At the r2SCAN level, V2Mg2O7 (C2/m, No. 12) shows a shear modulus G of 45 GPa and a Young's modulus of 119 GPa. At the r2SCAN+rVV10 level, TiSnF8 (Cmmm) shows a shear modulus G of 48 GPa and a Young's modulus of 115 GPa.